At the LAK level, Ru2TiGe [Fm-3m] shows a calculated LAK direct–fundamental gap difference of 0.38 eV.